Simulation summary

AlN(10-10) with one NH$_2$ on each top Al and one H on each top N, recoil ejection of Al(NH2) from the surface, single trajectory, recoil energy 17.25 eV, whole Al(NH$_2$) group kicked along the outward surface normal, 3 Al–N bonds to the surface, group's Al atom 2.49 Å below the topmost atom, 0.93 nm² cell, 0 K | r2SCAN molecular dynamics | maximum slab-atom displacement d$_{max}$ as the Al(NH$_2$) clears the surface 2.58 Å
2×1 reconstructed (100) face of silicon with one OH and one hydrogen per dimer in a same-side arrangement along the row, after 0.8 OH groups per square nanometer are swapped for chlorine, recoil ejection of SiCl from the surface, SiCl group with 3 Si–Si bonds to the solid and its Si at 2.10 Å below the outermost atom, launched as a whole with 10.16 eV along the outward normal, 1.18 nm² surface cell, T = 0 K, single trajectory | r2SCAN molecular dynamics | maximum slab-atom displacement d$_{max}$ as the SiCl clears the surface 1.32 Å
OH-bearing amorphous InGaZnO$_4$ in reconstructed form, with HF added at 6.9 per nm², recoil ejection of GaF2 from the surface, single trajectory, recoil energy 11.92 eV, whole GaF$_2$ group kicked along the outward surface normal, 2 Ga–O bonds to the surface, group's Ga atom 1.08 Å below the topmost atom, 1.16 nm² cell, 0 K | r2SCAN molecular dynamics (remark: a learned potential made the glass) | maximum slab-atom displacement d$_{max}$ as the GaF$_2$ clears the surface 1.05 Å
clean Ge(100)-p(2×2) buckled-dimer surface after addition of 6.3 HF per nm², recoil ejection of GeF2 from the surface, GeF$_2$ group with 2 Ge–Ge bonds to the solid and its Ge at 3.38 Å below the outermost atom, launched as a whole with 3.928 eV along the outward normal, 1.28 nm² surface cell, T = 0 K, single trajectory | r2SCAN molecular dynamics | maximum slab-atom displacement d$_{max}$ as the GeF$_2$ clears the surface 2.48 Å